At the PW91 level, B20 MnSi(001) (9.0 Å film) shows a magnetic moment per atom of 0.8 Bohr magnetons per atom. At the GGA-PBE level, hexagonal PbCoMn(11-20) [No. 194] (4.5 Å film) shows a magnetic moment per atom of 1.6 Bohr magnetons per atom. According to PBE+D3(BJ), a 2D sheet of trigonal HfSSe [No. 156] (4 layers) has a cleavage energy Ecl of 0.4 J/m2. According to revPBE, P substituting for O in Si2N2O [Cmc21] (1 in 6) has a calculated largest eigenvalue gap in the neighborhood of the Fermi level of 3.054 eV and a calculated energy gap between occupied and unoccupied states of 1.179 eV. According to GGA-PBEsol, silver at the rhodium position in tetragonal RhTi2 [No. 140] (25% Ag) has a near-Fermi-level density of states (DOS, window half-width ≈ 0.4 eV) of 1.536 states/eV per atom. At the GGA-PBEsol level, tetragonal BiYNa(100) [No. 139] (9.6 Å film) shows a surface energy γ of 0.6 J/m2. According to PW91, a film with its surfaces parallel to the (0001) planes of Co (about 12 Å thick, with Pd for the outermost Co) has a magnetic moment per atom of 1.1 Bohr magnetons per atom. According to GGA-PBE, a film with its surfaces parallel to the (110) planes of WSi2 (about 11 Å thick) has a calculated bandgap of 0.0 eV. At the r2SCAN meta-GGA level, orthorhombic Mo2TiSi6(001) [No. 21] (6.5 Å film) shows a work function φ of 4.2 eV. At the HSE06@PBE level, monoclinic ordered Ge0.4Si0.6(100) [No. 12] (11.4 Å film, hydrogen-capped) shows a calculated bandgap of 1.7 eV. At the GGA-PBEsol level, monoclinic Nb4P4SeS3 [No. 5] shows a D_calc of 5.771 g/cm3, an average nearest-neighbor distance of 2.458 Å, a unit-cell parameter a of 5.823 Å, a unit-cell edge length b of 12.00 Å, a c-axis lattice parameter of 5.820 Å and a conventional unit cell angle β of 108.4 °. According to GGA-PBEsol, orthorhombic AlInZnO4 [No. 74] (remark: doubtful) has a hole eff. mass (directional harmonic avg.) of 1.325 m0. At the GGA-PBEsol level, the (10-10) surface of wurtzite SiGe [P63mc] (16.9 Å film, hydrogen-capped) shows a slab thickness between the outermost non-H nuclei of 14.55 Å and a smallest separation between two non-hydrogen atoms of 2.383 Å. According to GGA-PBEsol, rhombohedral CrAlMo4N6 [No. 146] has a V/N of 9 Å³ per atom. At the PET-OMat-S+D3(BJ) (machine-learned potential) level, a neutral Si interstitial in ZnSiN2 [P3m1] (36-atom cell, from the pure elements) shows a ΔEf of 3.7 eV. At the GGA-PBEsol level, orthorhombic NbTi2CN2 [No. 38] (remark: doubtful: it relaxed to a cell whose proportions differ from the given one's by over 8%) shows a near-Fermi-level density of states (DOS, window half-width ≈ 0.4 eV) of 0.370 states/eV per atom. According to HSE06 hybrid DFT, trigonal Cd2MgTe3(11-20) [No. 156] (9.3 Å film) has an IP of 6.0 eV. According to PET-OMat-S (machine-learned potential), rhombohedral ordered InP0.5As0.5 [No. 166] has an E_form of 0.0 eV atom⁻¹. At the r2SCAN meta-GGA level, tetragonal Co2CeSi2(100) [No. 139] (5.8 Å film) (remark: doubtful) shows a near-Fermi-level density of states (DOS, window half-width ≈ 0.2 eV) of 1.579 states/eV per atom. Experiment gives Si3N4 (phase not stated) a mean surface energy of 1.8 J/m² (clean powder). According to rev-vdW-DF2, beta-Si3N4(0001) (7.3 Å film) (remark: doubtful: it includes the strain energy of another functional's geometry) has a surface energy γ of 3.0 J/m2. At the GGA-PBE level, a neutral Cd vacancy in CdMgS2 [P3m1] (36-atom cell) shows a M_tot per cell of 1.988 μ_B and a highest spin magnetic moment among all atomic sites of 0.234 μ_B. At the GGA-PBE level, a neutral N vacancy in rock-salt ScN [Fm-3m] (54-atom cell, Sc-rich) (remark: doubtful: it includes the strain energy of another functional's geometry) shows a ΔEf of -0.6 eV. At the GGA-PBEsol level, NiAs-type CrSb(10-10) (3.4 Å film) shows a magnetic moment per atom of 1.5 Bohr magnetons per atom. According to DFT-LDA, the (11-20) surface of MgAl2N2 [R-3m] (6.1 Å film) (remark: doubtful: it includes the strain energy of another functional's geometry) has a surface energy γ of 2.1 J/m2.